Formula; System; Method; Remark; Result
SiHI2 on the CH3-modified TaSi2(10-12) slab (silicon termination, initial CH3 surface density 7.9 per nm²); 1.53 nm² of surface per periodic cell; rev-vdW-DF2; "the surface itself rearranges; the layer has a lower arrangement that the search missed"; "Bader charge on the adsorbate (net) -0.56 e; work-function difference between the surface with and without the adsorbate 0.71 eV; ω_max of the adsorbate (harmonic) 2107 cm^-1"
CH4 adsorbed on H-terminated diamond(111) (one H per surface C); molecular adsorption, coverage 1.14 nm⁻²; r2SCAN+rVV10; -; "Bader charge on the adsorbate (net, positive for electron loss) -0.01 e; ΔE_vac on adsorption -0.03 eV"
H adsorbed on the Al/Rh-terminated (110) surface of RhAl with 11.9 preadsorbed F atoms per nm²; 1.01 nm² of surface per periodic cell; rev-vdW-DF2; "the surface itself rearranges; an adsorbed state may be short-lived; the layer has a lower arrangement that the search missed; may include a further rebuilding of the surface"; "Bader charge on the adsorbate (net) -0.24 e; work-function difference between the surface with and without the adsorbate 0.13 eV; ω_max of the adsorbate (harmonic) 1171 cm^-1"
SiH2Cl2 adsorbed on Si-terminated tetragonal WSi2(112) precovered with 14.5 F per nm²; 1.24 nm² cell; rev-vdW-DF2; "the surface itself rearranges; the layer rearranges into a lower form than its reference; the layer has a lower arrangement that the search missed; may include a further rebuilding of the surface"; "Bader charge on the adsorbate (net) 0.04 e; work-function difference between the surface with and without the adsorbate -0.22 eV; ω_max of the adsorbate (harmonic) 2238 cm^-1"
Co(iPr-amd)2 adsorbed on Co/Si-terminated CoSi(100) precovered with 10.2 H per nm²; 1.56 nm² cell, iPr-amd: N,N'-diisopropylacetamidinate; rev-vdW-DF2; close to its periodic image, so may depend on the cell's size; "Bader charge on the adsorbate (net) -1.15 e; work-function difference between the surface with and without the adsorbate -1.66 eV; ω_max of the adsorbate (harmonic) 3125 cm^-1"
C2H4 adsorbed on the clean GaAs(110) surface; molecular adsorption, coverage 0.74 nm⁻²; r2SCAN+rVV10; -; "Bader charge on the adsorbate (net, positive for electron loss) 0.04 e; ΔE_vac on adsorption -0.37 eV"
SiH3Cl adsorbed on Ni/Si-terminated NiSi(111) precovered with 0.6 iPr-dad per nm²; 1.54 nm² cell, iPr-dad: 1,4-diisopropyl-1,4-diazabutadiene; rev-vdW-DF2; an adsorbed state may be short-lived; "Bader charge on the adsorbate (net) -0.06 e; work-function difference between the surface with and without the adsorbate 0.30 eV; ω_max of the adsorbate (harmonic) 2195 cm^-1"
Al(CH3CH(CH2)CH3)F adsorbed on Al-terminated D023-ZrAl3(110); -; rev-vdW-DF2; -; "Bader charge on the adsorbate (net) -0.57 e; ΔΦ_ads at an area of 1.47 nm² per adsorbate -0.07 eV; ω_max of the adsorbate (harmonic) 3005 cm^-1"